Compound, Symmetry, Theory, Enthalpy of formation [eV per atom], measured
Ca2(CO3)F2, Ama2, GGA-PBE, -2.84, -
MoS2, C2/m, GGA-PBE, -0.71, MoS2 (P63/mmc): formation enthalpy -276 kJ/mol
La2Sc3Ta4N11, C2/m, GGA-PBE, -1.45, -
double perovskite Sr2HoRuO6, -, GGA-PBE, -2.46, -
tapiolite FeTa2O6, -, r²SCAN, -2.74, -
ZrIr2H7, C2, r²SCAN, -0.19, -
Pb2CdF6, P-62m, r²SCAN, -2.51, -
AlGeSe, P-3m1, r²SCAN+rVV10, -0.58, -
Cs2NaInCl6, Fm-3m, r²SCAN, -1.98, -
LiGaSe2, R32, GGA-PBE, -0.81, -
RbGeCl3, R3c, r²SCAN+rVV10, -1.54, -
C6H3O2NCl2, P21/m, r²SCAN+D4, -0.10, -